DFT results

| Crystal | Space group | Theory | Result | experimental value |
|---|---|---|---|---|
| CaCdW2O8 | C2/m | PBE0 | formation energy from the elements -2.2 eV/atom | - |
| NaOH·H2O | Pca21 | r2SCAN+rVV10 | density 1.87 g/cm³; cohesive energy (E_coh) 3.59 eV/atom | NaOH(H2O)1 (orthorhombic, Pbca): density = 1.72 g/cm³ |